compound & space group & case & functional & remark & result \\
\hline
Tl2ZnGeTe4 & I-42m & (110) surface & r²SCAN+rVV10 & about 1.0 eV more on a face of like energy & semi-local DFT electron affinity (EA) 3.85 eV; semilocal IP 4.31 eV \\
(11$\bar{2}$3)-oriented N$_2$Ti$_3$ surface & #167 & - & the study of adsorption in HSE06 (starting from r²SCAN's structures) & - & HSE06-calculated oxygen adsorption energy ΔE_O -2.686 eV \\
PbTe$_3$ & #123 & - & r2SCAN meta-GGA & - & mean atomic volume 33.7 A^3/atom \\
AgZnGaS3 & I-42d & - & HSE06 hybrid DFT & - & calculated band gap 2.43 eV \\
Bi$_2$Sc$_3$Te & #63 & - & r²SCAN+rVV10 & - & shear elastic modulus 41 GPa; Young's modulus E 101 GPa \\
AgO$_6$TaW & #146 & - & r2SCAN meta-GGA & - & formation energy -2.25 eV atom⁻¹ \\
Ca$_3$O$_{13}$V$_4$ & #15 & - & HSE06 hybrid DFT & - & calculated band gap 4.51 eV \\
LuAP & #62 & magnesium in an interstitial position ($\mathrm{Mg_{i}}$) & the study of a defect (r²SCAN, against HSE06's band edges) & - & mid-gap defect formation energy in the most favourable chemical-potential limit 5.05 eV; interstitial formation energy at mid-gap (elemental reference) 4.63 eV \\